DFT results

## NbMo2Si6 [No. 21], neutral Si-site vacancy (V_{Si}) (next to 4 Mo, 1 Nb and 5 Si), 36-atom cell
r2SCAN+D3(BJ) results
electronic density of states near the Fermi level (within about 0.4 eV): 0.345 states/eV per atom

## Co4Pd3Ni3 [No. 156]
HISS results
electronic density of states near the Fermi level (within about 0.4 eV): 0.302 states/eV per atom
spin polarization near the Fermi level: -26.48 %
max. atomic spin moment m_s: 2.170 μB

## Ti4CoPt3Si4 [No. 6], substitutional Ag impurity at the Pt site (Ag_{Pt}) (site 2 of 3), 1 in 6
DFT (r2SCAN) results
electronic density of states near the Fermi level (within about 0.4 eV): 0.498 states/eV per atom

## Ti5SiCN3 [No. 44]
DFT-PBEsol results
electronic density of states near the Fermi level (within about 0.4 eV): 0.424 states/eV per atom
VRH shear modulus G: 115.9 GPa
E_VRH: 296.1 GPa
ω_max(Γ) of the simulation cell: 652.7 cm^-1
Poisson's ratio (Voigt–Reuss–Hill average): 0.277
longitudinal sound velocity v_l (polycrystalline): 8.667 km s⁻¹

## NiCuSn2 [No. 164], substitutional Al impurity at the Sn site (Al_{Sn}), 1 in 18
BEEF-vdW results
electronic density of states near the Fermi level (within about 0.4 eV): 0.403 states/eV per atom

## Ta2PdC [R-3m]
rev-vdW-DF2 results
electronic density of states near the Fermi level (within about 0.4 eV): 0.553 states/eV per atom

## TaNbWMo [No. 35], neutral Nb-on-Mo antisite (Nb_{Mo}), 36-atom cell
DFT (r2SCAN) results
remark: doubtful
electronic density of states near the Fermi level (within about 0.4 eV): 0.711 states/eV per atom

## In5SbTe9 [No. 157]
mBEEF results
electronic density of states near the Fermi level (within about 0.4 eV): 0.234 states/eV per atom

## RhPd2Cu9 [P4/mmm], neutral Rh vacancy, 48-atom cell
vdW-DF2 results
electronic density of states near the Fermi level (within about 0.4 eV): 0.485 states/eV per atom

## LaYPd6 [No. 123], neutral Pd-site vacancy (V_{Pd}) (next to 8 Pd and 4 Y), 32-atom cell
DFT-PBEsol results
electronic density of states near the Fermi level (within about 0.4 eV): 0.408 states/eV per atom

## Sc4Rh2PdZn [No. 166], substitutional Ti impurity at the Sc site (Ti_{Sc}) (next to 1 Pd, 4 Rh and 3 Zn), 1 in 16
DFT-PBEsol results
electronic density of states near the Fermi level (within about 0.4 eV): 0.647 states/eV per atom

## La2Au3AgAl4 [No. 115], neutral Al-site vacancy (V_{Al}) (site 1 of 3), 30-atom cell
MS-PBEl results
electronic density of states near the Fermi level (within about 0.4 eV): 0.580 states/eV per atom

## Hf3Ta4NbC8 [No. 10], neutral C-site vacancy (V_{C}) (next to 3 Hf and 3 Ta), 32-atom cell
DFT (r2SCAN) results
electronic density of states near the Fermi level (within about 0.4 eV): 0.295 states/eV per atom

## FeRhS4 [No. 14]
HISS results
electronic density of states near the Fermi level (within about 0.4 eV): 0.486 states/eV per atom

## TiTa3Mo4 [No. 123], substitutional Zr impurity at the Ta site (Zr_{Ta}) (site 2 of 3), 1 in 12
hybrid DFT (HSE06) results
electronic density of states near the Fermi level (within about 0.4 eV): 0.896 states/eV per atom

## Ni3Sb [No. 223]
AM05 results
electronic density of states near the Fermi level (within about 0.4 eV): 1.177 states/eV per atom